Computed values

compound & case & theory & principal ¹⁷O hyperfine value (smallest in size) [MHz] & principal ¹⁷O hyperfine value (middle in size) [MHz] & principal ¹⁷O hyperfine value (largest in size) [MHz] & core-polarization part of the isotropic ¹⁷O hyperfine coupling [MHz] \\
\hline
α-alumina & H–Zr defect pair ($\mathrm{H_{i}}$–$\mathrm{Zr_{Al}}$), charge -2, spin 1, about C3 symmetry, nucleus: O with 4 Al at 1.84 to 2.00 Å, 3.21 Å from the atom with the most spin, mean of 3 alike & HSE06 hybrid DFT & -8.39 & -8.57 & -11.0 & 0.34 \\